Calculated properties

We ran transition-state theory on optB88-vdW//r2SCAN+rVV10 on the reaction O-[C4H12NSi]* + MoCl5 → O-MoCl4* + [C4H12NSi]Cl at a full inhibitor layer of bis(dimethylamino)dimethylsilane (bound by SiMe2(NMe2)2 + H* → SiC4H12N* + C2H7N; 1.7 per nm²), less one molecule per cell, on non-crystalline HfO<sub>2</sub> with 6.7 surface OH groups per square nanometer (A = 1.19 nm², P = 10 Pa) (remark: not checked against measurements; its electronic state is in doubt; one patch of a glass that a learned potential made; with estimated vibrations) and found that its log10 of the rate constant of the reaction from the adsorbed state in s⁻¹ (400 °C) is 6.5. When the reaction O-[C5H10F3Si]* + MoCl5 → O-MoCl4* + [C5H10F3Si]Cl at a full inhibitor layer of (dimethylamino)dimethyl(3,3,3-trifluoropropyl)silane (bound by SiMe2(C2H4CF3)(NMe2) + H* → SiC5H10F3* + C2H7N; 2.1 per nm²), less one molecule per cell, on non-crystalline SiO<sub>2</sub> with 4.1 surface OH groups per square nanometer (A = 1.45 nm², P = 10 Pa) is calculated with transition-state theory on optB88-vdW//r2SCAN+rVV10 (remark: not checked against measurements; one patch of a glass that a learned potential made; the slab has a lower form; with estimated vibrations), the log10 of the rate constant of the reaction from the adsorbed state in s⁻¹ (400 °C) is -4.2.